{"compound": "amorphous InGaZnO4 cooled from the melt at 3 K/ps", "system": "metal atom (of those within 4 Å) whose 1s level changes most at an O vacancy (charge +2)", "method": "HSE06 ΔSCF on r2SCAN geometries", "remark": "not checked against measurements; a learned potential made the glass; without the cell's charged background, about 0.2 eV higher per unit of positive charge; some sites include a lasting rearrangement of the glass", "lower end of the range of Zn 2p binding-energy shifts ΔEb at 11 Zn sites (zero at the Zn mean of the film without defects) [eV]": 0.30, "Zn 2p chemical shift with respect to the average Zn 2p binding energy in the defect-free film, highest of 11 sites where that atom is zinc [eV]": 1.26, "average Zn 2p binding energy shift of the 4 Zn atoms coordinated by 3 O, with respect to the Zn average in the defect-free film [eV]": 1.07, "average Zn 2p binding energy shift of the 7 Zn atoms coordinated by 4 O, with respect to the Zn average in the defect-free film [eV]": 0.60}